First-principles data

GaTeCl (space group No. 58) | r2SCAN+rVV10 | lowest optical vibration at Γ: 23 cm⁻¹ | highest vibration at Γ, with the longitudinal shift: 380 cm⁻¹
TaNS (space group No. 59) | r2SCAN+rVV10 | lowest optical vibration at Γ: 61 cm⁻¹ | highest vibration at Γ, with the longitudinal shift: 755 cm⁻¹ | mean frequency of the polar vibrations: 160 cm⁻¹